First-principles data

compound, space group, system, theory, remark, result
barium ruthenium phosphide (BaRu2P2), I4/mmm, -, r²SCAN, -, mass per unit volume 6.69 g cm⁻³; cohesive energy per atom 5.36 eV atom⁻¹; D(EF) 0.321 per eV per atom
barium tin oxide (Ba3SnO5), P4/mmm, (110) facet, r2SCAN+rVV10, -, surface formation energy 0.9 J m-2
zinc beryllium telluride (ZnBeTe2), I-42d, Sb-on-Te substitution, "r2SCAN, against HSE06's band edges", -, dopant acceptor ionisation energy from the valence-band edge 0.59 eV; depth of the defect's deepest level from the nearer band edge 0.59 eV
NiCrP2S6, P21, -, r2SCAN+rVV10, the magnetic order is undecided, maximum local magnetic moment 3.16 μ_B; saturation magnetic polarisation Js 0.12 T; magnetic energy difference ΔE = E_other − EFM (lowest-energy other order) -67 meV per magnetic atom
MgHg4S5, I-4m2, P on S's site, "r2SCAN+rVV10, against HSE06's band edges", -, depth of the defect's deepest level from the nearer band edge 0.47 eV; donor level below the CBM 0.47 eV; acceptor ionization energy 0.49 eV
SrBiSbO6, P312, -, HSE, -, calculated energy band gap 3.5 eV
Li12CuZn16Sb4S32, P2, ISPIN = 1, r²SCAN, -, enthalpy of formation -0.9 eV atom⁻¹
Ga3SbO6F2, P-31c, -, G0W0 with spin-orbit coupling, -, calculated energy band gap 5.5 eV
SrPa2O6, I4/mmm, (100) surface, r²SCAN, -, surface formation energy 1.2 J m-2
Ba3AuO4, Cmmm, (110) surface, r2SCAN+rVV10, -, surface formation energy 0.6 J m-2
calcium vanadium oxide (Ca2V3O8), C2/m, -, HSE, -, calculated minimum direct energy gap 2.72 eV; mass per unit volume 3.85 g cm⁻³; E_compound − E_competing phases 31 meV atom⁻¹
osmium zinc aluminum silicide (Os4ZnAl6Si), P1, -, DD-r2SCANH with spin-orbit coupling, -, Eg^dir − Eg (DD-r2SCANH) 0.16 eV